DFT results

H interstitial near the o-HfO2(100)/a-SiO2 interface, 4.0 Å into the orthorhombic HfO2 from interface 2, bonded to 1 O at charge +1, bonded to 3 Hf at charge -1, Fermi level at the VBM of orthorhombic HfO2, against H2 molecules by hybrid DFT (HSE06) (remark: one site in one model; the H stays a proton, with its electrons on the stack's own atoms; not checked against measurements) => E_form(q = 0) 2.50 eV
interstitial F in amorphous InGaZnO4 of low density (5.24 g/cm³), at a site where it rests at charge -1 as a fluoride ion, with F bonded to In at 2.16 Å, In at 2.18 Å, Fermi level at the conduction band minimum, against ½F2 by DD-PBE0 (remark: a learned potential made the glass; not checked against measurements; one site in one model) => E_form, charge state -1 -3.92 eV
SiH3SiH2 adsorbed on Ni/Si-terminated NiSi(111) precovered with 0.6 iPr-dad per nm², 1.54 nm² cell, iPr-dad: 1,4-diisopropyl-1,4-diazabutadiene by RPBE//rev-vdW-DF2 (remark: the same calculation in rev-vdW-DF2 missed its lab check on clean surfaces) => reaction energy of formation from gaseous SiH4 and gaseous H2 -0.34 eV
self-trapped holes (a peroxide at charge +2) in amorphous In-Ga-Zn oxide (In:Ga:Zn = 2:3:1), on atoms within a few Å of an O site at the valence band maximum, originally bonded to Ga at 1.86 Å, Zn at 1.88 Å and In at 2.06 Å, Fermi level at the CBM, relative to the perfect film by DD-PBE0 (remark: a learned potential made the glass; not checked against measurements, and a related check on crystals missed; one site in one model) => E_form, charge state +2 4.27 eV
interstitial O in amorphous In-Zn oxide (In:Zn = 5:1), at a site where it rests at charge 0 as a peroxide ion, with O bonded to In at 2.12 Å, In at 2.19 Å, and O bonded to In at 2.18 Å, In at 2.42 Å, Fermi level at the conduction band minimum, against ½O2 by DFT (r2SCAN) (remark: a learned potential made the glass; not checked against measurements, and a related check on crystals missed; one site in one model) => E_form, charge state -2 0.11 eV
C2H5 adsorbed on Ir(111) precovered with 1.9 (Cp) per nm², 1.61 nm² cell by rev-vdW-DF2 (remark: this method missed its lab check on clean surfaces; the layer has a lower arrangement that the search missed) => reaction energy of formation from gaseous CH4 and gaseous H2 0.77 eV
interstitial O near the a-HfO2/a-In2O3 interface, 5.0 Å inside amorphous In2O3 from interface 2, 2×In + 1×O bonding in charge state +2, 3×In in charge state -2, Fermi level at VBM(a-In2O3), μ referenced to gas-phase O2 by DFT (r2SCAN) (remark: one site in one model; its depth differs with its charge; not checked against measurements) => E_form(q = +2) -0.84 eV
Si-terminated HfSi(210) (lattice constants b < c < a) with adsorbed CH2CH by RPBE//rev-vdW-DF2 (remark: the same calculation in rev-vdW-DF2 missed its lab check) => reaction energy of formation from gaseous CH4 and gaseous H2 2.41 eV
SiCl2I on Co/Si-terminated CoSi2(110) by RPBE//rev-vdW-DF2 (remark: the same calculation in rev-vdW-DF2 missed its lab check; some starts fell apart, so it may be short-lived) => formation energy (gas-phase reference states: HCl, SiH4, HI, H2) -2.66 eV
an O vacancy near the interface of SiO2 on the polar faces of 4H-SiC (model 3), 3.8 Å into the amorphous SiO2 from interface 1, the Si face, (0001), of 4H-SiC against SiO2, at a site bonded to 2 Si, Fermi level at the VBM of 4H-SiC, against O2 molecules by HISS (remark: one site in one model; includes a wider rearrangement of the stack; its rebonding leaves an atom further out short of a bond; not converged with the cell's size; not checked against measurements) => E_form(q = +2) 3.03 eV
O vacancy occupied by a single H atom in a-SnO2, site average, EF at the conduction-band edge, referenced to ½O2 and ½H2 by DFT (r2SCAN) (remark: a learned potential made the glass; not checked against measurements; some of its traps are shallow in r2SCAN, and may ionise in a larger cell; at some sites another trap is over 1 eV lower) => E_form, charge state -1 4.54 eV
CHF2 adsorbate on Rh(100) by rev-vdW-DF2 (remark: this method missed its lab check) => E_f [HF(g)/CH4(g)/H2(g) reference] 1.69 eV
atomic H adsorbed on RhSi(011) (MnP-type, indexed with b < a < c, Si termination) pre-dosed to 6.3 Cl per nm², periodic surface cell of 1.58 square nanometres by RPBE//rev-vdW-DF2 (remark: the same calculation in rev-vdW-DF2 missed its lab check on clean surfaces) => formation energy E_f with respect to gaseous H2 -0.19 eV, adsorption energy difference from the bare surface (positive if weaker) 0.04 eV
CH2 on Ru(0001) with 1.9 preadsorbed MeCp ligands per nm², periodic surface cell of 1.59 square nanometres by rev-vdW-DF2 (remark: this method missed its lab check on clean surfaces) => reaction energy of formation from gaseous CH4 and gaseous H2 0.51 eV
CH3CHOH on EtCp-precovered Mo(110) (2.3 EtCp/nm²), periodic surface cell of 1.75 square nanometres by r2SCAN+rVV10//rev-vdW-DF2 (remark: the same calculation in rev-vdW-DF2 missed its lab check on clean surfaces) => E_f [CH4(g)/H2O(g)/H2(g) reference] 1.45 eV
interstitial H near the interface of amorphous SiO2 on β-Ga2O3(-201), 1.5 Å into the amorphous SiO2 from interface 2, bonded to 1 O at charge +1, bonded to 1 Ga at charge -1, Fermi level at the VBM of β-Ga2O3, against H2 molecules by HISS (remark: one site in one model; the H stays a proton, with its electrons on the stack's own atoms; not checked against measurements) => E_form(q = 0) 1.13 eV
SiH3SiH2SiH2/CO-covered δ-Ni2Si(100) (b < a < c, Ni-terminated, 5.7 CO/nm²), periodic surface cell of 1.05 square nanometres by rev-vdW-DF2 (remark: this method missed its lab check on clean surfaces; the layer rearranges into a higher form than its reference, and a lower one may exist) => reaction energy of formation from gaseous SiH4 and gaseous H2 -1.49 eV
Al(iPr-amd)Cl adsorbed on Al/Cu-terminated θ-CuAl2(101), iPr-amd: N,N'-diisopropylacetamidinate by RPBE//rev-vdW-DF2 (remark: the same calculation in rev-vdW-DF2 missed its lab check) => formation energy with Al(s), CH4(g), NH3(g), HCl(g) and H2(g) as reference species 6.58 eV
Pt(CO) adsorbed on Si-terminated PtSi(011) (axes b < a < c) precovered with 12.7 Pt per nm², 1.58 nm² cell by RPBE//rev-vdW-DF2 (remark: the same calculation in rev-vdW-DF2 missed its lab check on clean surfaces; the surface itself rearranges; the layer rearranges into a lower form than its reference; the layer is metastable) => E_f (vs. Pt(s), CH4(g), H2O(g), H2(g)) 1.21 eV, adsorption energy difference from the bare surface (positive if weaker) 0.14 eV
Al(C2H5)Br adsorbed on Al-terminated D023-ZrAl3(110) by RPBE//rev-vdW-DF2 (remark: the same calculation in rev-vdW-DF2 missed its lab check) => E_f (vs. Al(s), HBr(g), CH4(g), H2(g)) -0.18 eV
N_O near the a-Al2O3/a-InGaZnO4 interface, 5.2 Å into the amorphous Al2O3 from interface 2, at a site bonded to 3 Al, Fermi level at the VBM of amorphous InGaZnO4, against N2 molecules and O2 molecules by DFT (r2SCAN) (remark: one site in one model; a nearby site is lower; a lower state of another sort isn't counted; includes a wider rearrangement of the stack; not converged with the cell's size; an unsure charge correction; not checked against measurements) => E_form(q = +4) 0.25 eV
interstitial-type K defect near the boundary of a SiO2 layer on Si3N4, 2.6 Å into the amorphous SiO2 from interface 2, bonded to 7 O at charge +1, Fermi level at the VBM of amorphous Si3N4, against bcc K by DFT (r2SCAN) (remark: one site in one model; not checked against measurements) => E_form(q = +1) -3.32 eV
N_O near the a-HfO2/a-InGaZn4O7 interface, 6.5 Å into the amorphous InGaZn4O7 from interface 2, at a site bonded to 1 Ga + 1 In + 2 Zn, Fermi level at the VBM of amorphous InGaZn4O7, against N2 molecules and O2 molecules by hybrid DFT (HSE06) (remark: one site in one model; not checked against measurements) => E_form(q = 0) 4.80 eV, E_form(q = -1) 6.22 eV
missing Si atom close to the HfSiO4/Si(001) heterointerface, HfSiO4 on the upper Si(001) face, interface 1, 8.6 Å into the Si, site with 4 Si bonds, EF = E_VBM(Si), μ from Si by DFT (r2SCAN) (remark: one site in one model; the defect moves or rebonds away from this site; not converged with the cell's size; not checked against measurements) => E_form(q = -1) 4.36 eV
Si(CH3)(N(CH3)2) adsorbed on the W (110) facet by r2SCAN+rVV10//rev-vdW-DF2 (remark: the same calculation in rev-vdW-DF2 missed its lab check) => formation energy (gas-phase reference states: CH4, SiH4, NH3, H2) -0.54 eV
interstitial O near the interface of nitrided SiO2 on Si(110), 1.9 Å into the Si from interface 1, bonded to 2 Si at charge 0, Fermi level at the VBM of Si, against O2 molecules by DFT (r2SCAN) (remark: one site in one model; not checked against measurements) => E_form(q = 0) -2.89 eV
interstitial O in amorphous Ga-Zn oxide (Ga:Zn = 1:2), at a site where it rests at charge 0 as a peroxide ion, with O bonded to Ga at 1.89 Å, Zn at 1.98 Å, and O bonded to Zn at 1.96 Å, Zn at 1.98 Å, Fermi level at the conduction band minimum, against ½O2 by HSE06 (relaxed in HSE06) (remark: a learned potential made the glass; not checked against measurements, and a related check on crystals missed; one site in one model; includes a lasting rearrangement of the glass) => E_form, charge state -2 -2.30 eV
interstitial H near the interface of SiO2 on the polar faces of Al0.25Ga0.75N, 1.5 Å into the amorphous SiO2 from interface 1, the metal face, (0001), of Al0.25Ga0.75N against SiO2, bonded to 1 N at charge +1, bonded to 1 Al at charge -1, Fermi level at the VBM of Al0.25Ga0.75N, against H2 molecules by hybrid DFT (HSE06) (remark: one site in one model; the H stays a proton, with its electrons on the stack's own atoms; not checked against measurements) => E_form(q = 0) 1.57 eV
Me-amd adsorbed on Al/Ru-terminated RuAl(110), Me-amd: N,N'-dimethylacetamidinate by RPBE//rev-vdW-DF2 (remark: the same calculation in rev-vdW-DF2 missed its lab check) => E_f [CH4(g)/NH3(g)/H2(g) reference] 4.84 eV
CH2CHCH2 on NiSi2(111) with Si termination and an Ni precoverage of 15.6 per nm², periodic surface cell of 1.15 square nanometres by RPBE//rev-vdW-DF2 (remark: the same calculation in rev-vdW-DF2 missed its lab check on clean surfaces) => reaction energy of formation from gaseous CH4 and gaseous H2 3.45 eV, adsorption energy difference from the bare surface (positive if weaker) 0.28 eV
an O vacancy near the interface of HfO2 on Ga-terminated GaAs(001), 0.4 Å into the amorphous HfO2 from interface 2, the lower cation-terminated (001) face of GaAs against HfO2, at a site bonded to 2 Ga + 1 Hf, Fermi level at the VBM of GaAs, against O2 molecules by DFT (r2SCAN) (remark: one site in one model; a lower structure may be missing; not checked against measurements) => E_form(q = +2) 4.53 eV
O interstitial near where HfO2 meets the (0001) face of GaN, 3.3 Å into the GaN from interface 1, the Ga face, (0001), of GaN against HfO2, bonded to 4 Ga at charge +2, bonded to 2 Ga + 1 N at charge 0, Fermi level at the VBM of GaN, against O2 molecules by DFT (r2SCAN) (remark: one site in one model; includes a wider rearrangement of the stack; the defect moves or rebonds away from this site; not checked against measurements) => E_form(q = +2) -0.26 eV, E_form(q = +1) 0.66 eV